Simulation summary

compound, space group, functional, remark, "E_mix (ref. GeSc2Te4 and GeGa2Te4, both I-4) [meV per atom]"
tetragonal GeScGaTe4, "I-4, #82", DFT (PBEsol), doubtful: the cell and its end members may not have kept one structure, 10.30